Computed values

Task: estimate the optB86b-vdW result for a parallel bilayer of GaS on H-MoTe2 in AbA BccB stacking (site letters run upward, cations lowercase and anions uppercase, layers constrained to equal in-plane lattice constants) (remark: not checked against measurements).
Answer: energy of the valence band top measured from the vacuum level above -5.119 eV and conduction-band minimum (CBM) measured from the upper-surface vacuum level -4.040 eV

Task: estimate the rev-vdW-DF2 result for an antiparallel bilayer of MoS2 in AbA BaB stacking (sites lettered from the bottom, anions in capitals) (remark: not checked against measurements).
Answer: energy of the valence band top measured from the vacuum level above -5.736 eV and conduction-band minimum (CBM) measured from the upper-surface vacuum level -4.469 eV

Q: What does rev-vdW-DF2 give for a monolayer of HfS2 stacked on an identically oriented ZrS2 monolayer in the AbC BcA arrangement (site letters run upward, cations lowercase and anions uppercase, layers constrained to equal in-plane lattice constants) (remark: not checked against measurements)?
A: The energy of the valence band top measured from the vacuum level above is -6.517 eV and the conduction-band minimum (CBM) measured from the upper-surface vacuum level is -5.555 eV.

Task: estimate the HSE06 on r²SCAN+rVV10 geometries result for a 5-layer stack of WS2 in AbA CaC AbA BaB AbA stacking (stacking written from the bottom layer up, anion sites capitalized) (remark: not checked against measurements).
Answer: absolute Γ-point VBM position (referenced to the vacuum above) -5.542 eV, VBM weight on layer 1 from the bottom 5 %, VBM weight on layer 2 from the bottom 23 %, VBM weight on layer 3 from the bottom 38 %, VBM weight on layer 4 from the bottom 28 % and VBM weight on layer 5 from the bottom 6 %

Q: What does rev-vdW-DF2 give for a 5-layer stack of BN in Ab Bc Ab Ba Ab stacking (stacking written from the bottom layer up, anion sites capitalized) (remark: not checked against measurements)?
A: The energy of the valence band top measured from the vacuum level above is -6.036 eV and the conduction-band minimum (CBM) measured from the upper-surface vacuum level is -1.778 eV.

Task: estimate the DFT-LDA result for a 3-layer stack of GaSe in AbbA CaaC AccA stacking (sites lettered from the bottom, anions in capitals) (remark: not checked against measurements).
Answer: energy of the valence band top measured from the vacuum level above -5.427 eV and conduction-band minimum (CBM) measured from the upper-surface vacuum level -4.086 eV

Q: What does rev-vdW-DF2 give for a 4-layer stack of H-MoTe2 in AbA BcB CbC BcB stacking (sites lettered from the bottom, anions in capitals) (remark: not checked against measurements)?
A: The energy of the valence band top measured from the vacuum level above is -4.991 eV and the conduction-band minimum (CBM) measured from the upper-surface vacuum level is -4.182 eV.

Q: What does HSE06 on r²SCAN+rVV10 geometries give for a parallel bilayer of MoSe2 on WSe2 in AbA BcB stacking (sites lettered from the bottom, anions in capitals, strained to a common lattice) (remark: not checked against measurements)?
A: The absolute Γ-point VBM position (referenced to the vacuum above) is -5.525 eV, the VBM weight on layer 1 from the bottom is 58 %, the VBM weight on layer 2 from the bottom is 42 %, the CB edge position (K point) vs. top vacuum level is -3.813 eV, the fraction of the CBM probability density in layer 1 from the bottom is 0.00 % and the fraction of the CBM probability density in layer 2 from the bottom is 100 %.

Q: What does rev-vdW-DF2 give for an antiparallel PtS2/GaS heterobilayer with AbbA BaC stacking (PtS2 on top) (site letters run upward, cations lowercase and anions uppercase, layers constrained to equal in-plane lattice constants) (remark: not checked against measurements)?
A: The energy of the valence band top measured from the vacuum level above is -6.244 eV and the conduction-band minimum (CBM) measured from the upper-surface vacuum level is -4.817 eV.

Task: estimate the HSE06 on r²SCAN+rVV10 geometries result for the AbC/AcB structure of antiparallel (AP) bilayer ZrSe2 (biaxially strained by +2%, stacking written from the bottom layer up, anion sites capitalized) (remark: not checked against measurements).
Answer: absolute Γ-point VBM position (referenced to the vacuum above) -6.318 eV, VBM weight on layer 1 from the bottom 67 %, VBM weight on layer 2 from the bottom 33 %, conduction band minimum at M relative to the top vacuum level -4.931 eV, fraction of the CBM probability density in layer 1 from the bottom 13 % and fraction of the CBM probability density in layer 2 from the bottom 87 %

Q: What does rev-vdW-DF2 with spin-orbit coupling give for parallel-stacked bilayer SnS2 in the AbC BcA configuration (stacking written from the bottom layer up, anion sites capitalized) (remark: not checked against measurements)?
A: The VBM vs. upper vacuum level (at 0.28 of Γ→M) is -6.906 eV, the VBM weight on layer 1 from the bottom is 50 %, the VBM weight on layer 2 from the bottom is 50 %, the conduction band minimum at M relative to the top vacuum level is -5.663 eV, the fraction of the CBM probability density in layer 1 from the bottom is 50 % and the fraction of the CBM probability density in layer 2 from the bottom is 50 %.

Task: estimate the optB86b-vdW result for an antiparallel bilayer of MoSi2N4 in AbBcBbA CbBaBbC stacking (stacking written from the bottom layer up, anion sites capitalized) (remark: not checked against measurements).
Answer: energy of the valence band top measured from the vacuum level above -5.505 eV and conduction-band minimum (CBM) measured from the upper-surface vacuum level -3.790 eV

Task: estimate the rev-vdW-DF2 result for the polar AbA BcB configuration of parallel bilayer WSe2 (under a normal load of 4 GPa, stacking sequence read from the bottom, uppercase = anion) (remark: not checked against measurements).
Answer: energy of the valence band top measured from the vacuum level above -5.023 eV and conduction-band minimum (CBM) measured from the upper-surface vacuum level -3.931 eV

Q: What does rev-vdW-DF2 with spin-orbit coupling give for a stack of α-In2Se3 (fourfold side down), α-In2Se3 (fourfold side up) and α-In2Se3 (fourfold side down) (bottom to top) in AbBcA CbAaC BcCaB stacking (stacking written from the bottom layer up, anion sites capitalized) (remark: not checked against measurements)?
A: The absolute Γ-point VBM position (referenced to the vacuum above) is -6.386 eV, the VBM weight on layer 1 from the bottom is 41 %, the VBM weight on layer 2 from the bottom is 59 %, the VBM weight on layer 3 from the bottom is 0.00 %, the E_CBM at Γ w.r.t. the vacuum above the top surface is -6.063 eV and the fraction of the CBM probability density in layer 1 from the bottom is 22 %.

Task: estimate the r²SCAN+rVV10 result for the AbA CbC configuration of the heterobilayer formed by H-WSTe (bottom-up atomic sequence Te/W/S) over WSe2 (site letters run upward, cations lowercase and anions uppercase, layers constrained to equal in-plane lattice constants) (remark: not checked against measurements).
Answer: absolute Γ-point VBM position (referenced to the vacuum above) -5.956 eV, VBM weight on layer 1 from the bottom 2 %, VBM weight on layer 2 from the bottom 98 %, CB edge position (K point) vs. top vacuum level -5.137 eV, fraction of the CBM probability density in layer 1 from the bottom 100 % and fraction of the CBM probability density in layer 2 from the bottom 0.00 %

Task: estimate the rev-vdW-DF2 with spin-orbit coupling result for a WSSe-on-WSe2 heterobilayer in AbA BaB registry (Se-W-S with Se at the interface) (site letters run upward, cations lowercase and anions uppercase, layers constrained to equal in-plane lattice constants) (remark: not checked against measurements).
Answer: valence-band maximum (VBM) at K vs. vacuum above the slab -5.773 eV, VBM weight on layer 1 from the bottom 98 %, VBM weight on layer 2 from the bottom 2 %, E_CBM(0.55 Γ→K) − E_vac (top side) -4.649 eV, fraction of the CBM probability density in layer 1 from the bottom 77 % and fraction of the CBM probability density in layer 2 from the bottom 23 %

Q: What does rev-vdW-DF2 with spin-orbit coupling give for a vertical stack of monolayer GaS (top) and polar monolayer CuInP2S6 (bottom) (cells: √3×√3 on 1×1, rotation: 30°, strained to fit: polar layer, its dipole: toward GaS, its contact side: with Cu) (remark: not checked against measurements)?
A: The valence band maximum relative to the vacuum above (at K in the supercell's folded zone) is -6.067 eV, the VBM weight on layer 1 from the bottom is 100 %, the VBM weight on layer 2 from the bottom is 0.00 %, the CBM energy vs. upper vacuum level (supercell Γ point) is -4.591 eV, the fraction of the CBM probability density in layer 1 from the bottom is 89 % and the fraction of the CBM probability density in layer 2 from the bottom is 11 %.

Task: estimate the DFT-LDA result for an NbOI2-type monolayer of NbOBr2 (at +4% biaxial strain, relaxed from a polar start) (remark: not checked against measurements).
Answer: energy of the valence band top measured from the vacuum level above -5.711 eV and conduction-band minimum (CBM) measured from the upper-surface vacuum level -4.838 eV

Q: What does optB86b-vdW give for few-layer MoSe2 (4 layers, stacking order AbA CaC AbA BaB) (stacking written from the bottom layer up, anion sites capitalized) (remark: not checked against measurements)?
A: The energy of the valence band top measured from the vacuum level above is -5.225 eV and the conduction-band minimum (CBM) measured from the upper-surface vacuum level is -4.259 eV.

Q: What does r²SCAN+rVV10 give for the AbC/AcB structure of antiparallel (AP) bilayer SnSe2 (under a normal load of 4 GPa, stacking sequence read from the bottom, uppercase = anion) (remark: not checked against measurements)?
A: The E_VBM − E_vac (top-side vacuum, k at 0.39 of Γ→K) is -6.190 eV, the VBM weight on layer 1 from the bottom is 51 %, the VBM weight on layer 2 from the bottom is 49 %, the conduction band minimum at M relative to the top vacuum level is -5.290 eV, the fraction of the CBM probability density in layer 1 from the bottom is 30 % and the fraction of the CBM probability density in layer 2 from the bottom is 70 %.

Q: What does optB86b-vdW give for a bilayer of α-In2Se3-type Ga2Se3 (fourfold side down) in AbBcA BcCaB stacking (stacking written from the bottom layer up, anion sites capitalized) (remark: not checked against measurements; rough, as the gap is nearly or fully closed)?
A: The energy of the valence band top measured from the vacuum level above is -6.139 eV and the conduction-band minimum (CBM) measured from the upper-surface vacuum level is -6.081 eV.

Task: estimate the rev-vdW-DF2 result for a two-layer vdW heterostructure stacked AbA BaB with MoSe2 beneath H-MoSTe (Te-Mo-S from the bottom) (site letters run upward, cations lowercase and anions uppercase, layers constrained to equal in-plane lattice constants) (remark: not checked against measurements).
Answer: energy of the valence band top measured from the vacuum level above -6.162 eV and conduction-band minimum (CBM) measured from the upper-surface vacuum level -5.422 eV

Task: estimate the rev-vdW-DF2 result for a stack of MoS2, MoS2 and WS2 (bottom to top) in AbA BcB CbC stacking (site letters run upward, cations lowercase and anions uppercase, layers constrained to equal in-plane lattice constants) (remark: not checked against measurements).
Answer: energy of the valence band top measured from the vacuum level above -5.547 eV and conduction-band minimum (CBM) measured from the upper-surface vacuum level -4.471 eV

Q: What does DFT-LDA give for a bilayer of WSSe (Se-W-S from the bottom) on MoSSe (S-Mo-Se from the bottom) in AbA CaC stacking (sites lettered from the bottom, anions in capitals, strained to a common lattice) (remark: not checked against measurements)?
A: The energy of the valence band top measured from the vacuum level above is -5.918 eV and the conduction-band minimum (CBM) measured from the upper-surface vacuum level is -4.574 eV.